DFT results

crystal & space group & functional & result \\
\hline
AgAsO$_{4}$ & C2/c & r²SCAN & C$_{46}$ 4.3 GPa \\
Nd$_{2}$Cu(SO$_{4}$)$_{2}$(TeO$_{3}$)$_{2}$ & P$\bar{1}$ & r²SCAN & C$_{45}$ 7.3 GPa; C$_{46}$ -4.5 GPa; C$_{56}$ 3.9 GPa \\
Fe$_{2}$Rh$_{9}$Ir & P4/mmm & r²SCAN & C$_{11}$ 398 GPa; C$_{12}$ 198 GPa; C$_{13}$ 193 GPa; C$_{33}$ 384 GPa; C$_{44}$ 177 GPa; C$_{66}$ 177 GPa \\
TiAuZnAl & Pmmm & r²SCAN & C$_{11}$ 170 GPa; C$_{12}$ 104 GPa; C$_{13}$ 92.2 GPa; C$_{22}$ 204 GPa; C$_{23}$ 97.9 GPa; C$_{33}$ 199 GPa \\
BaPdIn2Ge & I4mm & r²SCAN & C$_{11}$ 95.8 GPa; C$_{12}$ 32.0 GPa; C$_{13}$ 50.5 GPa; C$_{33}$ 102 GPa; C$_{44}$ 31.5 GPa; C$_{66}$ 30.2 GPa \\
Hg$_{2}$P$_{2}$Se$_{6}$ & C2/c & r²SCAN+rVV10 & C$_{46}$ -1.6 GPa \\
Sr$_{6}$Si$_{2}$NF & Fm$\bar{3}$m & r²SCAN+rVV10 & C$_{11}$ 102 GPa; C$_{12}$ 17.7 GPa; C$_{44}$ 34.1 GPa \\
YScRhCu & F$\bar{4}$3m & r²SCAN & C$_{11}$ 156 GPa; C$_{12}$ 79.9 GPa; C$_{44}$ 29.4 GPa \\